Computed values

transition-state theory with Eckart tunneling on r2SCAN-D4//ωB97X-D3(BJ) predicts that the gas-phase protolysis Si(CH3)3(N(CH3)2) + N2H4 → Si(CH3)3(NHNH2) + HN(CH3)2 (remark: the same calculation in ωB97M-V missed its lab check on rates) has a log10 of the rate constant in cm³ molecule⁻¹ s⁻¹ (100 °C, high-pressure limit) of -31.4, a log10 of the rate constant in cm³ molecule⁻¹ s⁻¹ (200 °C, high-pressure limit) of -28.1, a log10 of the rate constant in cm³ molecule⁻¹ s⁻¹ (300 °C, high-pressure limit) of -25.8 and a log10 of the rate constant in cm³ molecule⁻¹ s⁻¹ (400 °C, high-pressure limit) of -24.1.

B2GP-PLYP-D3(BJ)//ωB97X-D3(BJ) predicts that the polar dissociation of an isolated SiHF2Cl molecule to SiHFCl⁺ and F⁻ by electron impact (remark: not checked against measurements) has a thermochemical threshold energy at 0 K of 11.42 eV.

rev-vdW-DF2 gives Br overlayer of adatoms on Al-terminated Al3Ta(110) (1.4 nm² cell) (remark: lies above a mixture of thinner and denser layers in rev-vdW-DF2) a work function (5.7 per nm²) of 5.44 eV and a mean Bader charge per adsorbate (5.7 per nm²) of -0.76 e.

PBE0-D3(BJ) predicts that gaseous SeHCl has a dipole moment of 1.41 D, a HOMO energy of -7.05 eV, a calculated HOMO-LUMO gap of 4.67 eV, a zero-point energy of 21.8 kJ/mol, a standard entropy at 298 K of 264 J/(mol K) and a harmonic wavenumber of the strongest infrared band of 430 cm-1.